rMS-RPBEl gives LaPtBN [P4/nmm, #129] a DOS near E_F (about ±0.2 eV) of 0.292 states/eV per atom.

MS-PBEl predicts that the (110) surface of HfPtNiIn [F-43m, #216] (thickness t = 11.3 Å) has a DOS near E_F (about ±0.2 eV) of 0.564 states/eV per atom.

DFT-PBEsol predicts that the (110) surface of Pt4Pd5Zn4 [I4/m] (6.8 Å film) has a DOS near E_F (about ±0.2 eV) of 0.600 states/eV per atom.

DFT-r2SCAN gives the (100) surface of Ba₂TaS₂Se₂ [I4/mmm, #139] (thickness t = 9.5 Å) a DOS near E_F (about ±0.2 eV) of 0.330 states/eV per atom.

DFT-PBEsol gives the (010) surface of Ag₅Cu [Amm2, #38] (thickness t = 5.6 Å) a DOS near E_F (about ±0.2 eV) of 0.365 states/eV per atom.

r2SCAN+SOC predicts that Cu₅GaAl₂ [I4/mmm, #139] has a DOS near E_F (about ±0.2 eV) of 0.206 states/eV per atom.

DFT-HSE06 gives the (10-10) surface of Nb₂PtGa₃ [P6₃/mmc, #194] (thickness t = 13.4 Å) a DOS near E_F (about ±0.2 eV) of 0.371 states/eV per atom.

DFT-PBEsol gives the (100) surface of NpAsTe [P4/nmm, #129] (thickness t = 4.1 Å) a DOS near E_F (about ±0.2 eV) of 2.232 states/eV per atom, a degree of spin polarisation around E_F of 95.90 % and a largest local spin magnetic moment μ_spin of 3.498 μB.

DFT-HSE06 gives HfPd₂Au [P4/mmm, #123] a DOS near E_F (about ±0.2 eV) of 0.248 states/eV per atom and an avg. Fermi velocity v_F of 8.298 10⁵ m/s.

WC gives the (010) surface of WRu₆Al₅ [Cmmm, #65] (thickness t = 19.0 Å) a DOS near E_F (about ±0.2 eV) of 0.600 states/eV per atom.

r2SCAN+rVV10 gives the (010) surface of MnBiO₄ [Cmmm, #65] (thickness t = 10.1 Å) a DOS near E_F (about ±0.2 eV) of 0.171 states/eV per atom, a degree of spin polarisation around E_F of 85.47 % and a largest local spin magnetic moment μ_spin of 2.998 μB.

DFT-PBEsol predicts that the (110) surface of TaMn [Pm-3m, #221] (thickness t = 10.7 Å) has a DOS near E_F (about ±0.2 eV) of 0.898 states/eV per atom.

DFT-PBEsol predicts that the (010) surface of In₂Al [Fddd, #70] (thickness t = 7.2 Å) has a DOS near E_F (about ±0.2 eV) of 0.520 states/eV per atom.

mBEEF predicts that ScCrAs₂ [R-3m, #166] has a DOS near E_F (about ±0.2 eV) of 0.125 states/eV per atom, a degree of spin polarisation around E_F of -10.65 % and a largest local spin magnetic moment μ_spin of 3.121 μB.

DFT-HSE06 gives the (10-10) surface of ScPtNiGa [P6₃mc, #186] (thickness t = 14.4 Å) a DOS near E_F (about ±0.2 eV) of 0.468 states/eV per atom.

r2SCAN+D3(BJ)-ATM predicts that the (100) surface of Ca₄Zn₃In [I4/mmm, #139] (thickness t = 13.0 Å) has a DOS near E_F (about ±0.2 eV) of 0.642 states/eV per atom.